DFT results

We ran rev-vdW-DF2 on Mg substituting for one Si atom in the top layer of the Ni/Si-terminated NiSi(010) surface (axis convention b < a < c) (remark: this method missed its lab check on pure metals) and found that its substitution energy (Mg taken from solid Mg, Si returned to solid Si) is -0.34 eV and its segregation energy (from the like site 5.0 Å deep, negative if this site is favored) is -1.09 eV.
When the ferromagnetic Co(0001) surface with one top-plane Co atom replaced by Ta is calculated with RPBE on rescaled rev-vdW-DF2 geometries (remark: the same calculation in rev-vdW-DF2 missed its lab check on pure metals), the substitution energy (Ta taken from solid Ta, Co returned to ferromagnetic solid Co) is 0.17 eV and the segregation energy (from the like site 4.0 Å deep, negative if this site is favored) is 0.08 eV.
When one platinum atom incorporated on the titanium sublattice of TiSi at 0.8 Å below the Si/Ti-terminated (210) face (axis convention b < c < a) is calculated with RPBE on rescaled rev-vdW-DF2 geometries (remark: the same calculation in rev-vdW-DF2 missed its lab check on pure metals), the substitution energy (Pt taken from solid Pt, Ti returned to solid Ti) is 0.58 eV and the segregation energy (from the like site 5.1 Å deep, negative if this site is favored) is -1.06 eV.
We ran r2SCAN+rVV10 on rescaled rev-vdW-DF2 geometries on stepped Ru(10-15) with one top-plane Ru atom replaced by Mg (remark: the same calculation in rev-vdW-DF2 missed its lab check on pure metals) and found that its substitution energy (Mg taken from solid Mg, Ru returned to solid Ru) is -1.48 eV and its segregation energy (from the like site 3.9 Å deep, negative if this site is favored) is -1.96 eV.
When one indium atom incorporated substitutionally on the titanium sublattice 1.3 Å beneath the C49-TiSi2(021) surface terminated by silicon (a shortest, c intermediate, b longest axis, In relaxes off-site) is calculated with rev-vdW-DF2 (remark: this method missed its lab check on pure metals; the real surface would probably be partly covered by its own adatoms), the substitution energy (In taken from gaseous InH3 minus 3/2 H2, Ti returned to solid Ti) is 0.20 eV.
When one niobium atom incorporated on the cobalt sublattice of CoAl at 0.2 Å below the Al/Co-terminated (110) face is calculated with r2SCAN+rVV10 on rescaled rev-vdW-DF2 geometries (remark: the same calculation in rev-vdW-DF2 missed its lab check on pure metals; the slab may have a lower magnetic state), the substitution energy (Nb taken from solid Nb, Co returned to ferromagnetic solid Co) is 1.12 eV and the segregation energy (from the like site 4.1 Å deep, negative if this site is favored) is -1.92 eV.
When substitutional zinc on an ruthenium site in a-Ru37Ta37N26 (average over sites) is calculated with PBEsol on r2SCAN geometries (remark: not checked against measurements; a learned potential made the glass; only 2 sites gave a value), the substitution energy (against bulk Zn and bulk Ru) is 0.24 eV.
When the Zn_Si defect 2.6 Å beneath the Si/Ti-terminated (0001) surface of Ti5Si3 is calculated with r2SCAN+rVV10 on rescaled rev-vdW-DF2 geometries (remark: the same calculation in rev-vdW-DF2 missed its lab check on pure metals; the slab may have a lower magnetic state), the substitution energy (Zn taken from solid Zn, Si returned to solid Si) is 1.69 eV and the segregation energy (from the like site 5.1 Å deep, negative if this site is favored) is -0.13 eV.
We ran rev-vdW-DF2 on substitutional Sc at a site 2.2 Å below the Rh(111) surface (remark: this method missed its lab check on pure metals) and found that its substitution energy (Sc taken from solid Sc, Rh returned to solid Rh) is -2.51 eV and its segregation energy (from the like site 4.3 Å deep, negative if this site is favored) is -0.52 eV.
When Nb in place of one Si atom 1.9 Å below the Si-terminated PtSi(011) surface (axes b < a < c) is calculated with BEEF-vdW on rescaled rev-vdW-DF2 geometries (remark: the same calculation in rev-vdW-DF2 missed its lab check on pure metals), the substitution energy (Nb taken from solid Nb, Si returned to solid Si) is 1.76 eV and the segregation energy (from the like site 5.1 Å deep, negative if this site is favored) is -0.11 eV.
We ran BEEF-vdW on rescaled rev-vdW-DF2 geometries on substitutional Ni at a site 0.7 Å below the Mo(111) surface (remark: the same calculation in rev-vdW-DF2 missed its lab check on pure metals) and found that its substitution energy (Ni taken from ferromagnetic solid Ni, Mo returned to solid Mo) is -0.06 eV and its segregation energy (from the like site 5.2 Å deep, negative if this site is favored) is -1.06 eV.
When In in place of one Mo atom 2.3 Å below the Mo/Si-terminated tetragonal MoSi2(110) surface is calculated with BEEF-vdW on rescaled rev-vdW-DF2 geometries (remark: the same calculation in rev-vdW-DF2 missed its lab check on pure metals), the substitution energy (In taken from gaseous InH3 minus 3/2 H2, Mo returned to solid Mo) is 2.58 eV and the segregation energy (from the like site 4.6 Å deep, negative if this site is favored) is -0.67 eV.
When a single Rh-for-Al substitution 4.3 Å deep in the Al/Rh-terminated RhAl(110) slab is calculated with RPBE on rescaled rev-vdW-DF2 geometries (remark: the same calculation in rev-vdW-DF2 missed its lab check on pure metals), the substitution energy (Rh taken from solid Rh, Al returned to solid Al) is 2.96 eV.
When the Zr_Ta defect 0.8 Å beneath the Si-terminated (10-12) surface of TaSi2 is calculated with rev-vdW-DF2 (remark: this method missed its lab check on pure metals), the substitution energy (Zr taken from solid Zr, Ta returned to solid Ta) is -0.52 eV and the segregation energy (from the like site 4.2 Å deep, negative if this site is favored) is -0.38 eV.
We ran r2SCAN on Ti on Ir's site in amorphous Ir45Ta55 (mean over sites) (remark: not checked against measurements; a learned potential made the glass; only 2 sites gave a value) and found that its substitution energy (against bulk Ti and bulk Ir) is 0.44 eV.
We ran BEEF-vdW on rescaled rev-vdW-DF2 geometries on Sc in place of one Ir atom in the top plane of the Ir(100) surface (remark: the same calculation in rev-vdW-DF2 missed its lab check on pure metals; the real surface reconstructs, unlike this one) and found that its substitution energy (Sc taken from solid Sc, Ir returned to solid Ir) is -2.83 eV and its segregation energy (from the like site 3.8 Å deep, negative if this site is favored) is -0.91 eV.
We ran RPBE on rescaled rev-vdW-DF2 geometries on a single Sn_Si defect 0.4 Å beneath the Si-terminated ZrSi2(021) surface (unit-cell axes c < a < b) (remark: the same calculation in rev-vdW-DF2 missed its lab check on pure metals) and found that its substitution energy (Sn taken from solid α-Sn, Si returned to solid Si) is -0.32 eV.
We ran r2SCAN+rVV10 on rescaled rev-vdW-DF2 geometries on Ru in place of one Al atom in the top plane of the Al/Ru-terminated RuAl(110) surface (remark: the same calculation in rev-vdW-DF2 missed its lab check on pure metals; the slab may have a lower magnetic state) and found that its substitution energy (Ru taken from solid Ru, Al returned to solid Al) is 2.30 eV.
We ran RPBE on r2SCAN geometries on substitutional zinc on an zirconium site in a-Zr41Si11N48 (average over sites) (remark: not checked against measurements; a learned potential made the glass) and found that its substitution energy (against bulk Zn and bulk Zr) is 3.03 eV.
We ran r2SCAN on substitutional lithium on an tungsten site in a-Ta40W35Si25 (average over sites) (remark: not checked against measurements; a learned potential made the glass; only 2 sites gave a value) and found that its substitution energy (against bulk Li and bulk W) is 0.48 eV.
When TiN(100) with one N at 2.1 Å depth replaced by Cu is calculated with rev-vdW-DF2 (remark: this method missed its lab check on pure metals), the substitution energy (Cu taken from solid Cu, N returned to gaseous NH3 minus 3/2 H2) is 5.56 eV.
When a single Sc_Al defect 5.4 Å beneath the Al-terminated Al3Ti(110) surface is calculated with RPBE on rescaled rev-vdW-DF2 geometries (remark: the same calculation in rev-vdW-DF2 missed its lab check on pure metals), the substitution energy (Sc taken from solid Sc, Al returned to solid Al) is 1.03 eV.
When substitutional In on the Ta site 3.3 Å below the N-terminated ε-TaN(10-11) surface is calculated with rev-vdW-DF2 (remark: this method missed its lab check on pure metals), the substitution energy (In taken from gaseous InH3 minus 3/2 H2, Ta returned to solid Ta) is 2.30 eV.
When substitutional niobium on an tungsten site in a-W36Si14N50 (average over sites) is calculated with RPBE on r2SCAN geometries (remark: not checked against measurements; a learned potential made the glass), the substitution energy (against bulk Nb and bulk W) is -1.23 eV.
We ran rev-vdW-DF2 on the ferromagnetic Ni(111) surface with one top-plane Ni atom replaced by Hf (remark: this method missed its lab check on pure metals) and found that its substitution energy (Hf taken from solid Hf, Ni returned to ferromagnetic solid Ni) is -1.63 eV and its segregation energy (from the like site 4.0 Å deep, negative if this site is favored) is -0.42 eV.
When substitutional magnesium on an tungsten site in a-W39Si23N38 (average over sites) is calculated with r2SCAN (remark: not checked against measurements; a learned potential made the glass), the substitution energy (against bulk Mg and bulk W) is -0.49 eV.
We ran BEEF-vdW on rescaled rev-vdW-DF2 geometries on one scandium atom incorporated on the silicon sublattice of CoSi at 3.0 Å below the Co/Si-terminated (100) face (remark: the same calculation in rev-vdW-DF2 missed its lab check on pure metals; the clean slab may be magnetic) and found that its substitution energy (Sc taken from solid Sc, Si returned to solid Si) is 0.77 eV.
When Ir in place of one Al atom 2.7 Å below the Al-terminated γ-TiAl(110) surface (indices of the four-atom cell) is calculated with BEEF-vdW on rescaled rev-vdW-DF2 geometries (remark: the same calculation in rev-vdW-DF2 missed its lab check on pure metals), the substitution energy (Ir taken from solid Ir, Al returned to solid Al) is -0.97 eV and the segregation energy (from the like site 5.5 Å deep, negative if this site is favored) is -0.04 eV.
When Bi on W's site in amorphous WSi2 (mean over sites) is calculated with PBEsol on r2SCAN geometries (remark: not checked against measurements; a learned potential made the glass), the substitution energy (against bulk Bi and bulk W) is 3.62 eV.
When Zr in place of one Pd atom 1.9 Å below the Pd(100) surface is calculated with BEEF-vdW on rescaled rev-vdW-DF2 geometries (remark: the same calculation in rev-vdW-DF2 missed its lab check on pure metals), the substitution energy (Zr taken from solid Zr, Pd returned to solid Pd) is -4.10 eV and the segregation energy (from the like site 3.9 Å deep, negative if this site is favored) is -0.22 eV.
We ran r2SCAN+rVV10 on rescaled rev-vdW-DF2 geometries on Pd in place of one Si atom 2.6 Å below the Si-terminated MnP-type RhSi(011) surface (axes b < a < c) (remark: the same calculation in rev-vdW-DF2 missed its lab check on pure metals) and found that its substitution energy (Pd taken from solid Pd, Si returned to solid Si) is 3.10 eV and its segregation energy (from the like site 4.2 Å deep, negative if this site is favored) is -0.12 eV.